{"formula": "Ru(0001), with a full layer of H in fcc hollows", "case": "surface Ru atom (bonded to 2 H and 9 Ru; level with the adsorbate-free surface's top heavy atom) beside reacted SiH2(NEt2)2 (turned into C8H23N2Si (with H from the slab, on Ru)), coverage 0.63 per nm²", "xc": "r2SCAN ΔSCF on r2SCAN+rVV10 geometries", "remark": "its lab check passed, but had no case like this; other products may be lower", "Ru 3d5/2 binding energy (referenced to the Fermi level, calibrated to one measured line) [eV]": 279.65, "Ru 3d5/2 BE shift from the substrate signal [eV]": -0.34, "initial-state part of BE(Ru 3d5/2) − BE(substrate Ru 3d5/2) [eV]": -0.26, "final-state component of the Ru 3d5/2 CLS (referenced to the substrate line) [eV]": -0.08}